Simulation summary

HLE16 predicts that Al2Se2S (P1, triclinic) has a conduction-band effective mass of 0.38 m_0.
WC predicts that a (0001) slab of MoRu2 (about 13 Å thick, with Fe for the outermost Ru) has an electron work function of 4.18 eV.
WC gives the (101) surface of MgSc4Zr (P4/mmm) (12.4 Å film) (remark: doubtful: it includes the strain energy of another functional's geometry) a surface energy σ of 1.51 J/m².
DFT (LDA) gives P at the Si position in Ge5Si (R32, rhombohedral) (1 in 8) a theoretical E_gap (HOMO-LUMO) of 0.000 eV.
evGW@r2SCAN gives InAlAsSb (P3m1, trigonal) a theoretical E_g of 0.70 eV.
TM predicts that Ag substituting for Ti in FeB-type TiSi (Pnma) (1 in 16) has a DOS near E_F (about ±0.4 eV) of 0.459 states/eV per atom.
PBEsol+U predicts that Rb2NiSb2 (Cmcm, orthorhombic) has a theoretical E_g of 0.68 eV.
DFT-PBEsol gives Na at the Zr position in tetragonal ZrO2 (1 in 8) a total spin moment m_s of the cell of 3 μB and a largest atomic spin magnetic moment of 0.225 μB.
rVV10 predicts that a sheet of Ga4S3Te3 (Cm) (2 layers) has a DOS near E_F (about ±0.2 eV) of 0.162 states/eV per atom.
DFT-r2SCAN predicts that a neutral vacancy on the Sn sublattice (site 2 of 5) in Sn5Ge3Si4 (Pm, monoclinic) (24-atom cell) has an average displacement of first-nearest-neighbor atoms away from the defect site of -0.263 angstrom and a largest host-atom relaxation distance of 0.524 angstrom.
HISS+SOC predicts that ScTiIrNi(110) surface (F-43m, cubic) (8.8 Å film) has an electron work function of 3.85 eV.
DFT-PBEsol predicts that Sr substituting for Ba in BaOsF6 (R-3m) (1 in 4) has a total spin moment m_s of the cell of 8 μB and a largest atomic spin magnetic moment of 1.149 μB.
DFT-HSE06 gives a neutral S-on-Se antisite (site 2 of 3) in Cd3Zn4S4Se3 (R3m, rhombohedral) (42-atom cell) a theoretical largest energy gap near the Fermi level of 2.005 eV and a theoretical E_gap (HOMO-LUMO) of 2.005 eV.
HISS predicts that the (100) surface of HfCoSi (P4/nmm) (7.4 Å film) has a theoretical E_g of 0.00 eV.
DFT-r2SCAN gives Se at the Br position (6-fold site) in CsLi2BaBr5 (P4/mmm, tetragonal) (1 in 20) a lattice parameter a of 5.326 angstrom, a unit-cell parameter c of 10.15 angstrom, a doped-site bond distance d_avg, averaged over the 2 nearest neighbours of 2.504 angstrom and a lattice volume change on a per-atom basis of 0.205 %.
DFT-HSE06 gives the (100) surface of Ag2GaBO4 (I-4) (7.3 Å film) an electron affinity of 3.71 eV.
DFT-HSE06 gives Pb at the Ca position in CaAl2O4 (P21/m, monoclinic) (1 in 4) a lattice parameter a of 5.578 angstrom, a b-axis length of 3.780 angstrom, a unit-cell parameter c of 7.174 angstrom, a doped-site bond distance d_avg, averaged over the 7 nearest neighbours of 2.529 angstrom and a lattice volume change on a per-atom basis of 2.797 %.
r2SCAN+SOC gives Y2Rh2Zn (C2/c, monoclinic) (remark: doubtful: it includes the strain energy of another functional's geometry) an enthalpy of formation of -0.80 eV atom⁻¹.
MACE-MPA-0 (machine-learned potential) predicts that Pb6STeSe4 (Cm) has an atomic volume of 30.6 Å³/atom.
DFT-r2SCAN gives RbKCdO2(110) surface (I4mm, tetragonal) (8.5 Å film) an ionisation energy of 4.13 eV.
DFT-PBEsol predicts that Ir substituting for Ti in BaTiO3 (Amm2) (12.5% Ir) has a total spin moment m_s of the cell of 1 μB and a largest atomic spin magnetic moment of 0.450 μB.
HSE06+D3(BJ) predicts that a two-dimensional crystal of Cu2Sb2S5 (C2/m, monoclinic) (1 layer) (remark: doubtful: it includes the strain energy of another functional's geometry) has an enthalpy of formation of -0.10 eV atom⁻¹.
DFT (LDA) gives BaLa2Co(11-20) surface (P-3m1, trigonal) (10.1 Å film) a DOS near E_F (about ±0.2 eV) of 1.336 states/eV per atom.
TM gives Ta at the Y position in Y2IrPt3Al4 (P-4m2, tetragonal) (1 in 8) (remark: doubtful: it includes the strain energy of another functional's geometry) a substitution energy E_sub of 3.15 eV.
DFT-r2SCAN predicts that CeRh2Ge2(100) surface (I4/mmm, tetragonal) (4.1 Å film) (remark: doubtful) has a spin polarization near the Fermi level of 43.09 % and a largest atomic spin magnetic moment of 0.801 μB.
DFT-r2SCAN gives Ba3Ga4Si2(110) surface (C2/m, monoclinic) (16.2 Å film) a DOS near E_F (about ±0.2 eV) of 0.444 states/eV per atom.
DFT-PBEsol gives Ti4CoAg(110) surface (P4/mmm, tetragonal) (8.3 Å film) an electron work function of 4.01 eV.
DFT-r2SCAN predicts that the (100) face of avogadrite (KBF4) (Pnma, orthorhombic) (4.3 Å film) has an ionisation energy of 9.32 eV.
DFT-r2SCAN predicts that Hf substituting for Zr in ScZrCoZn (F-43m) (25% Hf) has a lattice parameter a of 6.448 angstrom, a doped-site bond distance d_avg, averaged over the 8 nearest neighbours of 2.769 angstrom and a lattice volume change on a per-atom basis of -0.489 %.
PBEsol+DMFT predicts that Fe at the Ni position in NiBiF5 (C2/c, monoclinic) (1 in 4) (remark: not the ground state) has a largest persistent d-electron local moment in the paramagnet of 3.889 μB and a largest unscreened (instantaneous) d-shell local moment of 3.902 μB.
DFT-HSE06 gives a neutral Co vacancy (site 2 of 2) in CsCo3O6 (C2/m) (30-atom cell) a DOS near E_F (about ±0.4 eV) of 0.038 states/eV per atom, a spin polarization near the Fermi level of -90.21 %, a total spin moment m_s of the cell of 9 μB and a largest atomic spin magnetic moment of 1.062 μB.
r2SCAN+rVV10 predicts that a neutral N interstitial in Ti3Ta3C4Si2 (P-3m1) (48-atom cell) has a DOS near E_F (about ±0.4 eV) of 0.312 states/eV per atom.